Simulation summary

| Crystal | Symmetry | Theory | Interband contribution to ε2 at 3 eV | Interband contribution to ε2 at 5 eV |
|---|---|---|---|---|
| Na2PtBr5 | Cmcm | r²SCAN+rVV10 | 2.6 | 1.7 |